Relaxed structures from a DFT study of CF2 adsorbed on α-quartz SiO2(10-10) with 7.6 vicinal silanols per nm²

They can include metastable forms and reference structures, such as a clean host or a free molecule. Learned potentials proposed many of the starting structures, and made any amorphous part.

A slab (CF2H20O70Si30), relaxed in r2SCAN+rVV10 with the first 50 atoms held:
123
Lattice="11.1211 0 0 0.9374 11.7659 0 0 0 26" pbc="T T F"
O 2.27 1.44 5
O 9.13 3.794 5
O 4.869 6.147 5
O 11.729 8.5 5
O 7.468 10.853 5
H 1.326 1.627 5.058
H 8.186 3.98 5.058
H 3.925 6.333 5.058
H 10.785 8.686 5.058
H 6.524 11.04 5.058
H 9.507 0.821 5.15
H 5.245 3.174 5.15
H 0.985 5.527 5.15
H 7.845 7.88 5.15
H 3.584 10.234 5.15
O 10.154 1.363 5.607
O 5.894 3.716 5.607
O 1.633 6.069 5.607
O 8.493 8.422 5.607
O 4.232 10.776 5.607
Si 2.844 0.477 6.166
Si 9.704 2.83 6.166
Si 5.443 5.183 6.166
Si 1.182 7.536 6.166
Si 8.042 9.889 6.166
O 4.239 1.069 6.729
O 11.099 3.422 6.729
O 6.838 5.776 6.729
O 2.577 8.129 6.729
O 9.437 10.482 6.729
O 1.736 0.404 7.335
O 8.596 2.757 7.335
O 4.335 5.111 7.335
O 11.195 7.464 7.335
O 6.935 9.817 7.335
O 6.589 1.14 7.897
O 2.328 3.493 7.897
O 9.188 5.846 7.897
O 4.928 8.199 7.897
O 11.788 10.553 7.897
Si 5.005 1.33 8.123
Si 0.744 3.684 8.123
Si 7.604 6.037 8.123
Si 3.343 8.39 8.123
Si 10.203 10.743 8.123
Si 8.002 1.723 8.425
Si 3.741 4.076 8.425
Si 10.601 6.429 8.425
Si 6.34 8.782 8.425
Si 2.079 11.135 8.425
O 9.005 0.483 8.651
O 4.743 2.835 8.653
O 0.482 5.188 8.653
O 7.343 7.542 8.651
O 3.085 9.896 8.652
O 4.458 0.277 9.213
O 11.312 2.637 9.225
O 7.06 4.992 9.225
O 2.757 7.335 9.195
O 9.648 9.697 9.226
O 0.946 0.151 9.817
O 7.817 2.517 9.817
O 3.529 4.859 9.815
O 10.392 7.213 9.819
O 6.154 9.567 9.82
Si 0.609 1.619 10.403
Si 7.47 3.982 10.41
Si 3.164 6.327 10.383
Si 10.084 8.688 10.409
Si 5.862 11.05 10.39
O 1.939 2.183 11.134
O 4.476 6.926 11.11
O 11.426 9.265 11.104
O 7.217 11.628 11.069
O 8.776 4.553 11.184
O 10.482 1.482 11.418
O 6.191 3.852 11.388
O 1.909 6.19 11.386
O 4.654 10.973 11.449
O 8.859 8.572 11.458
O 6.859 6.963 12.228
O 2.683 9.403 12.238
O 4.286 2.287 12.397
O 11.119 4.684 12.446
O 9.5 11.698 12.426
Si 6.978 0.206 12.485
Si 2.696 2.532 12.516
Si 5.288 7.241 12.462
Si 1.097 9.593 12.475
Si 9.527 4.905 12.572
Si 4.118 10.026 12.648
Si 10.025 0.587 12.691
Si 5.737 2.964 12.664
Si 1.475 5.317 12.683
Si 8.271 7.651 12.653
O 6.787 1.756 12.868
O 2.496 4.085 12.881
O 5.134 8.793 12.87
O 11.988 11.13 12.91
O 9.291 6.448 12.981
O 2.141 1.576 13.722
O 4.761 6.283 13.678
O 11.751 8.592 13.657
O 7.277 11.027 13.662
O 8.994 3.918 13.763
H 3.828 6.339 13.947
H 7.75 9.438 13.906
H 6.35 11.151 13.923
O 10.17 1.482 14.031
H 1.208 1.642 13.982
H 9.729 2.356 14.037
O 5.882 3.85 14.007
H 8.057 3.96 14.015
H 5.46 4.735 14.002
O 1.682 6.212 14.009
H 1.288 7.118 13.975
O 8.121 8.531 14.005
O 4.187 10.874 14.023
H 3.757 11.754 14.022
H 11.054 8.839 14.341
C 9.831 9.056 15.598
F 9.204 10.135 15.951
F 9.45 8.125 16.41

A slab (CF2H20O70Si30), relaxed in r2SCAN+rVV10 with the first 50 atoms held:
123
Lattice="11.1211 0 0 0.9374 11.7659 0 0 0 26" pbc="T T F"
O 2.27 1.44 5
O 9.13 3.794 5
O 4.869 6.147 5
O 11.729 8.5 5
O 7.468 10.853 5
H 1.326 1.627 5.058
H 8.186 3.98 5.058
H 3.925 6.333 5.058
H 10.785 8.686 5.058
H 6.524 11.04 5.058
H 9.507 0.821 5.15
H 5.245 3.174 5.15
H 0.985 5.527 5.15
H 7.845 7.88 5.15
H 3.584 10.234 5.15
O 10.154 1.363 5.607
O 5.894 3.716 5.607
O 1.633 6.069 5.607
O 8.493 8.422 5.607
O 4.232 10.776 5.607
Si 2.844 0.477 6.166
Si 9.704 2.83 6.166
Si 5.443 5.183 6.166
Si 1.182 7.536 6.166
Si 8.042 9.889 6.166
O 4.239 1.069 6.729
O 11.099 3.422 6.729
O 6.838 5.776 6.729
O 2.577 8.129 6.729
O 9.437 10.482 6.729
O 1.736 0.404 7.335
O 8.596 2.757 7.335
O 4.335 5.111 7.335
O 11.195 7.464 7.335
O 6.935 9.817 7.335
O 6.589 1.14 7.897
O 2.328 3.493 7.897
O 9.188 5.846 7.897
O 4.928 8.199 7.897
O 11.788 10.553 7.897
Si 5.005 1.33 8.123
Si 0.744 3.684 8.123
Si 7.604 6.037 8.123
Si 3.343 8.39 8.123
Si 10.203 10.743 8.123
Si 8.002 1.723 8.425
Si 3.741 4.076 8.425
Si 10.601 6.429 8.425
Si 6.34 8.782 8.425
Si 2.079 11.135 8.425
O 9.007 0.483 8.652
O 4.744 2.836 8.651
O 0.482 5.188 8.653
O 7.342 7.541 8.653
O 3.082 9.895 8.651
O 4.449 0.284 9.225
O 11.317 2.631 9.212
O 7.051 4.99 9.224
O 2.798 7.345 9.224
O 9.62 9.688 9.197
O 0.953 0.154 9.82
O 7.806 2.505 9.818
O 3.556 4.87 9.817
O 10.39 7.212 9.815
O 6.131 9.567 9.818
Si 0.666 1.639 10.389
Si 7.469 3.972 10.403
Si 3.206 6.334 10.411
Si 10.027 8.68 10.385
Si 5.818 11.04 10.409
O 2.026 2.217 11.058
O 8.798 4.537 11.136
O 11.34 9.275 11.113
O 7.157 11.616 11.109
O 4.51 6.906 11.187
O 6.22 3.835 11.417
O 1.924 6.205 11.384
O 8.771 8.545 11.387
O 10.588 1.564 11.457
O 4.587 10.921 11.451
O 2.598 9.316 12.248
O 9.542 11.764 12.222
O 4.3 2.284 12.429
O 11.144 4.639 12.401
O 6.858 7.035 12.441
Si 7.02 0.183 12.472
Si 2.716 2.561 12.479
Si 9.554 4.886 12.518
Si 1.025 9.593 12.47
Si 10.039 0.615 12.648
Si 5.267 7.259 12.573
Si 5.762 2.941 12.692
Si 1.475 5.319 12.662
Si 8.334 7.67 12.682
Si 4.014 10.007 12.659
O 6.788 1.718 12.912
O 2.526 4.112 12.861
O 9.357 6.44 12.881
O 11.987 11.144 12.876
O 5.037 8.803 12.978
O 2.071 1.617 13.652
O 8.998 3.932 13.725
O 11.613 8.633 13.683
O 7.495 10.952 13.66
O 4.736 6.277 13.768
H 2.555 0.026 13.903
H 1.145 1.745 13.915
H 10.679 8.69 13.947
O 10.097 1.46 14.025
H 9.67 2.34 14.024
O 5.905 3.835 14.032
H 8.065 4 13.985
H 5.465 4.711 14.037
O 1.624 6.205 14.005
H 3.799 6.317 14.018
H 1.198 7.088 14.003
O 8.537 8.565 14.008
H 8.142 9.47 13.977
O 3.882 10.894 14.006
H 6.815 11.227 14.35
C 5.609 11.53 15.612
F 4.054 0.876 15.864
F 5.194 10.671 16.485

A slab (CF2H20O70Si30), relaxed in r2SCAN+rVV10 with the first 50 atoms held:
123
Lattice="11.1211 0 0 0.9374 11.7659 0 0 0 26" pbc="T T F"
O 2.27 1.44 5
O 9.13 3.794 5
O 4.869 6.147 5
O 11.729 8.5 5
O 7.468 10.853 5
H 1.326 1.627 5.058
H 8.186 3.98 5.058
H 3.925 6.333 5.058
H 10.785 8.686 5.058
H 6.524 11.04 5.058
H 9.507 0.821 5.15
H 5.245 3.174 5.15
H 0.985 5.527 5.15
H 7.845 7.88 5.15
H 3.584 10.234 5.15
O 10.154 1.363 5.607
O 5.894 3.716 5.607
O 1.633 6.069 5.607
O 8.493 8.422 5.607
O 4.232 10.776 5.607
Si 2.844 0.477 6.166
Si 9.704 2.83 6.166
Si 5.443 5.183 6.166
Si 1.182 7.536 6.166
Si 8.042 9.889 6.166
O 4.239 1.069 6.729
O 11.099 3.422 6.729
O 6.838 5.776 6.729
O 2.577 8.129 6.729
O 9.437 10.482 6.729
O 1.736 0.404 7.335
O 8.596 2.757 7.335
O 4.335 5.111 7.335
O 11.195 7.464 7.335
O 6.935 9.817 7.335
O 6.589 1.14 7.897
O 2.328 3.493 7.897
O 9.188 5.846 7.897
O 4.928 8.199 7.897
O 11.788 10.553 7.897
Si 5.005 1.33 8.123
Si 0.744 3.684 8.123
Si 7.604 6.037 8.123
Si 3.343 8.39 8.123
Si 10.203 10.743 8.123
Si 8.002 1.723 8.425
Si 3.741 4.076 8.425
Si 10.601 6.429 8.425
Si 6.34 8.782 8.425
Si 2.079 11.135 8.425
O 9.004 0.482 8.653
O 4.742 2.835 8.652
O 0.483 5.189 8.65
O 7.346 7.543 8.652
O 3.083 9.895 8.651
O 4.452 0.283 9.224
O 11.32 2.639 9.224
O 7.017 4.982 9.196
O 2.788 7.344 9.226
O 9.656 9.69 9.212
O 0.956 0.163 9.817
O 7.789 2.506 9.815
O 3.532 4.861 9.819
O 10.414 7.213 9.82
O 6.143 9.564 9.818
Si 0.609 1.628 10.41
Si 7.423 3.974 10.384
Si 3.222 6.335 10.41
Si 10.121 8.697 10.39
Si 5.806 11.031 10.403
O 8.735 4.571 11.111
O 4.562 6.91 11.109
O 11.475 9.274 11.07
O 7.135 11.595 11.136
O 1.915 2.2 11.183
O 10.45 1.499 11.386
O 6.167 3.836 11.385
O 8.911 8.618 11.447
O 4.556 10.895 11.416
O 1.993 6.218 11.454
O 11.118 4.607 12.231
O 6.941 7.049 12.241
O 4.257 2.329 12.447
O 2.638 9.344 12.426
O 9.483 11.7 12.397
Si 6.956 0.179 12.517
Si 9.547 4.888 12.464
Si 5.356 7.241 12.478
Si 1.054 9.62 12.486
Si 2.666 2.552 12.572
Si 8.378 7.673 12.648
Si 9.997 0.612 12.663
Si 5.734 2.963 12.683
Si 1.409 5.297 12.652
Si 4.1 10.001 12.691
O 6.756 1.732 12.881
O 9.395 6.44 12.869
O 5.128 8.78 12.91
O 11.986 11.171 12.866
O 2.432 4.096 12.978
O 9.019 3.931 13.681
O 4.889 6.245 13.664
O 11.537 8.677 13.665
O 7.339 10.989 13.723
O 2.131 1.567 13.763
H 8.087 3.987 13.949
H 0.888 7.084 13.905
H 10.609 8.8 13.924
H 2.866 0.006 14.035
O 10.141 1.498 14.006
H 1.193 1.608 14.014
H 9.719 2.382 14.001
O 5.939 3.86 14.008
H 5.545 4.765 13.975
O 1.261 6.178 14.004
O 8.449 8.522 14.022
H 8.018 9.402 14.022
O 4.244 10.897 14.029
H 6.406 11.055 13.983
H 4.191 6.493 14.346
C 2.97 6.688 15.608
F 2.331 7.749 15.991
F 2.602 5.73 16.395
